| formula | space group | system | theory | result |
|---|---|---|---|---|
| Cs2MoOF5 | - | slab cut parallel to the (100) plane, about 10 Å thick ({110} on the underlying cubic axes), with Br for the outermost F | HSE12 | EA 3.60 eV |
| Cd2HgSe2Te | P3m1 | - | PET-OMAD-S (machine-learned potential) | G_VRH 13.21 GPa; Hill Young's modulus EH 36.19 GPa; c11 68.76 GPa; c12 37.47 GPa; c13 32.69 GPa; c33 74.31 GPa |
| HfZrTi2Ni4Si4 | Cm | - | DFT (r2SCAN) | calculated density 6.771 g/cc; average distance from each atom to its closest neighbor 2.486 Å; length of lattice vector a 7.046 Å; unit cell dimension b 7.248 Å; unit-cell edge length c 7.067 Å; conventional unit cell angle β 104.4 ° |
| uranium nitride chloride(100) | P4/nmm | 3.8 Å film | HISS | largest single-site spin moment (m_max) 1.617 μB |